Calculated properties

formula  symmetry  functional  theoretical band gap [eV]
PaCCl  #12  hybrid DFT (HSE06)  0.67
TlAg2MnS4  #121  hybrid DFT (HSE06)  0.00
SrAg2PuF8  #47  hybrid DFT (HSE06)  2.33
LaAg5S4  #12  hybrid DFT (HSE06)  1.11
Cr2Ni3B6  #38  DFT (r2SCAN)  0.00
C12H10Br2Se2  P21  hybrid DFT (HSE06)  2.40
ZrSeI  #59  hybrid DFT (HSE06)  0.00
C14H16O8S  #4  r²SCAN+rVV10  4.19
C4H4N4O8  P-1  hybrid DFT (HSE06)  5.26
CeInSiS4  #2  hybrid DFT (HSE06)  2.72
FrAuH3  #139  hybrid DFT (HSE06)  3.77
Ca2Pd5Au4  #69  hybrid DFT (HSE06)  0.00
K3LaSb2O6  #164  DFT (r2SCAN)  3.42
Sc2CO  #15  hybrid DFT (HSE06)  0.23
Ca2CrN3  #2  hybrid DFT (HSE06)  2.05
HgC3NH4Cl2  #2  hybrid DFT (HSE06)  3.95